a mean-field microkinetic model on r2SCAN+rVV10//rev-vdW-DF2 (worse than guessing on published processes) gives thermal ALD of CuAl2 on Al-terminated θ-CuAl2(001) from [Cu(Me-amd)]2, then AlH3(N(CH3)3) (doses: 10 Pa for 2 s then 100 Pa for 10 s, with 5 s purges, Me-amd: N,N'-dimethylacetamidinate) (remark: this model missed its lab check; growth from the precursor alone may be false; the precursor already loosens a ligand as it lands; the model has no sink for the precursor's carbon, so any that stays limits growth; saturation is unsure, as dense layers rebuild the surface; unlimited, CVD-like growth from an endless supply of gas, off the film's composition, with solid C favoured) a net growth per cycle (GPC) of Al at 400 °C of 0.00 atoms/nm² and a net growth per cycle (GPC) of Cu at 400 °C of 8100 atoms/nm².
PBE0-D3(BJ) gives gaseous AlMe2(NHtBu) an Al-C bond length (central atom to ligand) of 1.956 Å, an Al-N bond length (central atom to ligand) of 1.779 Å, a central Al atomic charge from intrinsic atomic orbitals of 1.13 e and a net atomic charge of the central aluminum atom by Bader partitioning of 2.33 e.
ωB97M-V/SMD//B3LYP-D4 predicts that the third transition state in the aqueous cleavage of the Si-O bond of SiF2-O in the ring SiF2O(SiH2O)4 (a cluster model of SiO2) by water (3 further explicit waters, in pure water, associative path; at this point: H transfer) has a bond order (Wiberg) of the Si–O linkage to the departing fragment of 0.44, a net atomic charge of the silicon centre from intrinsic atomic orbitals of 1.97 e and an IAO charge on the leaving O of -0.90 e.
PBE0-D3(BJ) predicts that the gas-phase reaction MoEt4 → MoHEt3 + C2H4 (remark: not checked against measurements) has an enthalpy of activation, ΔH‡, at T = 298 K for one step of 151.8 kJ mol⁻¹ and a molar entropy of activation for one step at 298 K and 1 bar of -47 J/(mol K).
ωB97M-V/SMD//B3LYP-D4 gives the third intermediate in the aqueous cleavage of the Si-N bond of Si(NH2)3-NH2 (a cluster model of silicon nitride) by H3PO4 (3 further explicit waters, etchant at 1 mol/L, associative path; at this point: adduct) a bond order (Wiberg) of the Si–N linkage to the departing fragment of 0.49, a net atomic charge of the silicon centre from intrinsic atomic orbitals of 1.76 e, an IAO charge on the leaving N of -0.78 e and a Si-O WBO (newly formed bond) of 0.72.
transition-state theory on CCSD(T)//PBE0-D3(BJ) gives the gas-phase reaction Cu(OMe) → CuH + HCHO (remark: not checked against measurements; a large T1 diagnostic) a log10 k_uni (s⁻¹) in the high-pressure limit at 200 °C of 1.9, a log10 k_uni (s⁻¹) in the high-pressure limit at 300 °C of 3.9 and a log10 k_uni (s⁻¹) in the high-pressure limit at 400 °C of 5.2.
r²SCAN gives an O atom (bonded to 1 In, 1 Ga and 2 Zn; 2.74 Å from the defect) at an O vacancy holding one H (charge +1; as H on metal; the missing O was bonded to 2 In and 2 Zn; nearest metals Zn at 1.9 Å, In at 2.0 Å, In at 2.2 Å, Zn at 2.4 Å and Zn at 3.0 Å) in amorphous multicomponent oxide with In, Ga and Zn cations in a mole ratio of 5:1:6 (remark: not checked against measurements; a learned potential made the glass; without the cell's charged background, about 0.2 eV higher per unit of positive charge; with the core hole its sign may differ) an O 1s XPS binding energy shift (initial-state approximation) referenced to the mean of all O sites in the defect-free film of 0.60 eV and an initial-state oxygen 1s core-electron binding energy minus that of the same atom without the defect of 0.22 eV.
HSE06 ΔSCF gives an O atom (bonded to 2 Si at 1.62 to 1.65 Å with an angle of 134°; 3.0 Å from the defect's centre; 1.4 Å into the amorphous SiO2 from the interface) at a Si dangling bond (backed by two Si and one Ge, a centre of the Pb family) with B in place of the Si (charge 0; 1.2 Å into the Si0.5Ge0.5 from the interface) in a stack of SiO2 on Si0.5Ge0.5(001) pseudomorphic to Si (remark: atoms' shifts narrowly missed their lab check; one small model of the interface; the alloy is an ordered stand-in) an O 1s core-level shift relative to the same atom in the defect-free structure of 0.02 eV.